DFT results

formula; symmetry; functional; remark; alloy formation enthalpy from the P4/mmm parent compounds Mg3Ir2Ag and Cd3Ir2Ag [meV/atom]
MgCd5Ir4Ag2; I4/mmm, #139; DFT (LDA); doubtful: it includes the strain energy of another functional's geometry; -9.036